Computed values

When the (10-10) surface of GaVO3 (space group P63/mmc) (ending in GaO2 over V2O2) is calculated with r²SCAN+U, the vertical relaxation of surface gallium (negative towards the centre of the slab) is -0.13 Å and the vertical relaxation of surface oxygen (negative towards the centre of the slab) is -0.03 Å.

When the (101) surface of TaVO5 (space group P4/n) (ending in O over half a plane of O and O) is calculated with r2SCAN, the vertical relaxation of surface oxygen (negative towards the centre of the slab) is 0.38 Å.

When the (0 1 0) face of thulium nickel silicide (TmNiSi<sub>2</sub>) (space group Cmcm) (top layer Si, then Tm) is calculated with r2SCAN, the vertical relaxation of surface silicon (negative towards the centre of the slab) is -0.07 Å.

When a (1 0 0)-oriented spinel TiS<sub>2</sub> surface (top layer TiS<sub>2</sub>, then TiS<sub>2</sub>) is calculated with r2SCAN, the vertical relaxation of surface titanium (negative towards the centre of the slab) is -0.26 Å.

When a (1 0 0)-oriented intermetallic SrMg<sub>2</sub>Au surface (space group Cmcm) (top layer SrMg<sub>2</sub>Au, then SrMg<sub>2</sub>Au) is calculated with r2SCAN, the vertical relaxation of surface strontium (negative towards the centre of the slab) is -0.02 Å, the vertical relaxation of surface gold (negative towards the centre of the slab) is -0.24 Å and the vertical relaxation of surface magnesium (negative towards the centre of the slab) is -0.07 Å.

When the (0001) face of lanthanum molybdenum oxide (La<sub>6</sub>MoO<sub>12</sub>) (space group R-3) (top layer 3 O, then 3 O and 3 La) is calculated with r2SCAN, the vertical relaxation of surface oxygen (negative towards the centre of the slab) is -0.14 Å.

We ran r2SCAN on the (2 1 0) face of iridium palladium boride (IrPdB) (space group Fdd2) (top layer Ir<sub>2</sub>B<sub>2</sub>, then Pd) and found that its vertical relaxation of surface boron (negative towards the centre of the slab) is -0.25 Å.

When the (10-12) face of barium silver sulfide (BaAg<sub>2</sub>S<sub>2</sub>) (space group P-3m1) (top layer S, then Ag) is calculated with r2SCAN, the vertical relaxation of surface sulfur (negative towards the centre of the slab) is -0.04 Å.

We ran r2SCAN on the (01-12) face of palladium telluride (Pd<sub>6</sub>Te) (space group R-3m) (top layer Pd, then Pd, Pd and Te) and found that its vertical relaxation of surface palladium (negative towards the centre of the slab) is -0.21 Å.

When the (1 1 0) face of calcium aluminum arsenide (Ca<sub>3</sub>Al<sub>2</sub>As<sub>4</sub>) (space group C2/c) (top layer Ca, then As) is calculated with r2SCAN, the vertical relaxation of surface calcium (negative towards the centre of the slab) is -0.20 Å.

We ran r2SCAN on the (1 1 0) face of zinc scandium chromium sulfide (ZnScCrS<sub>4</sub>) (space group Imma) (top layer a half layer of Zn, then S) and found that its vertical relaxation of surface zinc (negative towards the centre of the slab) is -1.43 Å.

When the (1 3 0) face of cobalt gallium germanide (Co<sub>3</sub>Ga<sub>2</sub>Ge) (space group Cmmm) (top layer a half layer of Ga<sub>2</sub>Ge, then 3 Co) is calculated with r2SCAN, the vertical relaxation of surface gallium (negative towards the centre of the slab) is -0.20 Å and the vertical relaxation of surface germanium (negative towards the centre of the slab) is -0.24 Å.

When the (0 2 1) face of manganese boride (Mn<sub>3</sub>B) (space group Cmcm) (top layer Mn, then MnB) is calculated with r2SCAN, the vertical relaxation of surface manganese (negative towards the centre of the slab) is -0.04 Å.

When the (100) surface of Sc3PtSi3 (space group Pnma) (ending in Sc over PtSi) is calculated with r2SCAN, the vertical relaxation of surface scandium (negative towards the centre of the slab) is 0.03 Å.

When a (0 0 1)-oriented intermetallic TiAuGa<sub>2</sub> surface (space group P4/mmm) (top layer a half layer of Ga, then TiAu) is calculated with r2SCAN, the vertical relaxation of surface gallium (negative towards the centre of the slab) is -0.24 Å.

When a (3 1 0)-oriented Sc<sub>6</sub>As<sub>2</sub>S surface (space group C2/m) (top layer As, then Sc) is calculated with r2SCAN, the vertical relaxation of surface arsenic (negative towards the centre of the slab) is -0.01 Å.

We ran r2SCAN on the (001) surface of Rb3Ta(O2)4 (space group I-42m) (ending in half a plane of Rb over 2 O) and found that its vertical relaxation of surface rubidium (negative towards the centre of the slab) is -0.43 Å.

We ran r²SCAN+rVV10 on a (100) slab of ZnB2F8 (space group C2/c, monoclinic) (outermost layer F, subsurface F and BF) and found that its vertical relaxation of surface fluorine (negative towards the centre of the slab) is 0.02 Å.

We ran r²SCAN+rVV10 on the (10-11) surface of TlCrTe2 (space group P-3m1) (ending in half a plane of Tl over Te) and found that its vertical relaxation of surface thallium (negative towards the centre of the slab) is -0.06 Å.

When the (0001) surface of ScAuAl4Ge2 (space group R-3m) (ending in half a plane of Sc over Ge) is calculated with r2SCAN, the vertical relaxation of surface scandium (negative towards the centre of the slab) is -0.43 Å.

When the (101) surface of YAgBi2 (space group P4/nmm) (ending in Bi over AgBi) is calculated with r²SCAN+rVV10, the vertical relaxation of surface bismuth (negative towards the centre of the slab) is -0.04 Å.

We ran r2SCAN on a (1 0 0)-oriented intermetallic MnCoGa<sub>2</sub> surface (space group P4/mmm) (top layer a half layer of Ga, then MnCo) and found that its vertical relaxation of surface gallium (negative towards the centre of the slab) is -0.05 Å.

When the (110) surface of LiNiH3 (space group Pm-3m) (ending in half a plane of H over LiNiH) is calculated with r2SCAN, the vertical relaxation of surface hydrogen (negative towards the centre of the slab) is -0.23 Å.

We ran r2SCAN on a (1 0 1)-oriented ThCr2Si2-type Ru<sub>2</sub>BaAs<sub>2</sub> surface (top layer As, then Ru) and found that its vertical relaxation of surface arsenic (negative towards the centre of the slab) is -0.01 Å.